trigonal GaScTe3 in P3m1, #156; DFT-HSE06; calculated direct band gap: 0.76 eV
tetragonal Mg4Ni2O8Ti in I4/mmm, #139; DFT-HSE06; calculated direct band gap: 4.88 eV; D_calc: 4.39 g/cc
Ir3As2P4 in P21/c; DFT-HSE06; calculated direct band gap: 1.78 eV; calculated energy gap including spin-orbit interaction: 1.16 eV
orthorhombic INO in Pmc2_1, #26; DFT-HSE06; calculated direct band gap: 2.18 eV
triclinic Bi2Cl7Tl in P-1, #2; HSEsol; calculated direct band gap: 4.33 eV; calculated energy gap including spin-orbit interaction: 3.40 eV; D_calc: 4.95 g/cc; energy relative to the most stable decomposition products: -14 meV per atom
LuScSi2O7 in C2; DFT-HSE06; calculated direct band gap: 6.71 eV
rhombohedral CdMn3O6 in R3, #146; r2SCAN+U; calculated direct band gap: 1.19 eV
tetragonal F6GaLiMg in P4_2nm, #102; DFT-HSE06; calculated direct band gap: 8.76 eV